DFT results

HfZr7Pt2Cu2 (Cm)
functional: GGA-PBEsol
remark: doubtful: the cells may differ in a second way, such as a distortion that only some of them made, so their differences needn't come from the stated change
energy of mixing from Hf4PtCu and Zr4PtCu in the Cmmm structure: -1.561 meV/atom

Hf₅Zr₃Pt₂Cu₂ (Cm)
functional: GAM
remark: doubtful: it includes the strain energy of another functional's geometry
energy of mixing from Hf4PtCu and Zr4PtCu in the Cmmm structure: 1.588 meV/atom